Simulation summary

Calculations on grain boundary diffusion of Zn along the Σ5 (210)[001] symmetric tilt grain boundary in fcc Ir with r²SCAN (remark: this method missed its lab check) yield a segregation energy referenced to the solute's lowest-energy site in bulk Ir (negative values favor segregation) of -0.21 eV.